Calculated properties

crystal, symmetry, system, theory, remark, result
"a single N adatom on bare α-quartz SiO2(0001), closed by siloxane bridges", -, -, transition-state theory on PBEsol, "the same calculation in r2SCAN+rVV10 missed its lab check on barriers; the adatom is metastable, as it's lower once it enters or rearranges the surface; the prefactor is assumed, and may be tenfold off; only a scale, as the barrier is under 3 kT", per-path rate constant for hopping in the lowest-barrier direction at 25 °C 6.2e+12 s⁻¹; per-path rate constant for hopping in the lowest-barrier direction at 100 °C 7.8e+12 s⁻¹; per-path rate constant for hopping in the lowest-barrier direction at 250 °C 1.1e+13 s⁻¹; per-path rate constant for hopping in the lowest-barrier direction at 400 °C 1.4e+13 s⁻¹
the reaction TiF4* + SiCl3* → TiF3* + SiCl3F* on Si/Ti-terminated C54-TiSi2(131) (axes a < b < c), -, -, harmonic transition-state theory on optB88-vdW//rev-vdW-DF2, the same calculation in rev-vdW-DF2 missed its lab check on barriers; further bonds break past the saddle, "log10 of the forward rate constant in site⁻¹ s⁻¹ at 200 °C and unit coverages -1.7; log10 of the forward rate constant in site⁻¹ s⁻¹ at 300 °C and unit coverages 0.8; log10 of the forward rate constant in site⁻¹ s⁻¹ at 400 °C and unit coverages 2.5; lg(k_rev/s⁻¹) at 300 °C, site-normalised, unit coverages 11.2"
α-gallium nitride, -, "Ca_{Ga}-Al_{Ga} associate, charge +1, spin 1, about C1 symmetry, nucleus: Al with 4 N at 1.85 to 1.91 Å, part of the defect, 4.0 Å from the atom with the most spin", DD-PBE0 on HSE06 geometries, the isotropic part lacks core polarization, a_iso(²⁷Al) -1.44 MHz; ²⁷Al anisotropic hyperfine constant b (A∥ = a + 2b) 0.20 MHz
t-phase ZrO₂ (P42/nmc) doped with 3.12% Y (cation-site basis) and 1.56% H (anion-site basis), -, "fully relaxed Zr₃₁YO₆₃H supercell, one special quasi-random structure", LDA, the same calculation in r2SCAN+rVV10 missed its lab check, energy relative to the polar orthorhombic Pca2_1 phase 7.0 meV per formula unit
gaseous AsMe2(tBu), -, name: (tert-butyl)dimethylarsine, ωB97X-D3(BJ), -, minimum As–C distance between central atom and ligand 1.957 angstrom; largest As–C separation between centre and ligand 1.989 angstrom; smallest ∠(C–As–C) 97 °; largest carbon–arsenic–carbon bond angle 101 °
GaAlSb₂, "P4̄m2, No. 115", "Nᵢ defect, atomically ordered alloy", HSE06, a lower state may be missing; this method missed its lab check on levels, zero-phonon line energy E_ZPL for capture of a hole by the defect with charge -1 0.57 eV; Franck–Condon relaxation energy on hole trapping by the -1 charge state 0.29 eV; classical barrier for nonradiative hole capture in charge state -1 0.07 eV
MgO, Fm-3m, "Zr on Mg's site, charge +1, 1 unpaired electron, no free-carrier scattering, 1e20 defects/cm³", HSE06 (partly with r2SCAN force constants) + T-matrix and Boltzmann transport, the same calculation in r2SCAN missed its lab check on dopants that give free carriers; leaves out scattering by the defect's spin or reorientation, LTC at room temperature with the defect modelled solely by its mass difference ΔM 45.4 W m-1 K-1
"bare, unpassivated (1̄11) surface of the monoclinic polymorph of HfO₂", -, "surface O atom (bonded to 2 Hf, and to Co of the adsorbate; level with the adsorbate-free surface's top heavy atom) beside the adsorbed product of the step CCTBA → CO* + C11H10Co2O5* (CCTBA dissociates at its Co-C bond), coverage = 0.76/nm2", PBEsol ΔSCF on r2SCAN+rVV10 geometries, "its lab check passed, but had no case like this; the product may have lower forms", "O 1s binding energy (referenced to the vacuum level of the adsorbate-free surface, calibrated to one measured line) 535.01 eV; O 1s core-level shift with respect to the substrate line -0.65 eV"
amorphous In-Ga oxide (In:Ga = 1:1), -, "O atom (of a hydroxyl; neighbours In at 2.22 Å (which has 5 O), In at 2.23 Å (5 O), In at 2.23 Å (6 O); H at 1.019 Å; 1.02 Å from the defect) at interstitial H (charge +1; as a hydroxyl; nearest metals Ga at 2.4 Å, In at 2.6 Å, In at 2.6 Å, In at 2.7 Å and In at 2.9 Å)", r²SCAN, such values missed their lab check; a learned potential made the glass, ¹⁷O quadrupolar coupling constant C_Q -3.39 MHz; EFG asymmetry parameter η 0.79
"Si(111), with one OH on each top Si atom", -, "ordered monolayer of the aminosilane C16H37NSi (O-H* + R-SiMe2(NMe2) → O-SiMe2R* + HNMe2, R = dodecyl), 2-molecule cell, 2.23 molecules/nm²", rev-vdW-DF2, this kind of calculation missed its lab check, "height of the monolayer's topmost atom above that of the uncoated surface, excluding hydrogen atoms 8.9 angstrom"
SiC (silicon carbide), "P6₃mc, No. 186", "interstitial oxygen at the basal 90° Shockley partial with an silicon core, 4H polytype, Burgers vector 1/3⟨1-100⟩, line along ⟨11-20⟩, glide plane (0001), core structure: glide set, with the double-period reconstruction, one defect per 12.3 Å of line", dielectric-dependent r2SCAN hybrid on r2SCAN geometries, the same calculation in r2SCAN missed its lab check in Si, "Eb to the dislocation (q = 0, Eb > 0 attractive) 3.48 eV"
a-InGaZnO (In:Ga:Zn = 3:2:1), -, "Zn atom (bonded to 5 O; 3.49 Å from the defect) at an O vacancy (charge 0; the missing O was bonded to 3 In and 1 Zn; nearest metals In at 1.9 Å, Zn at 1.9 Å, In at 2.1 Å, In at 3.2 Å and Zn at 3.5 Å)", r²SCAN, such values missed their lab check; a learned potential made the glass; it may ionize in a larger cell, nuclear quadrupole coupling constant C_Q of ⁶⁷Zn 15.2 MHz; EFG asymmetry parameter η 0.89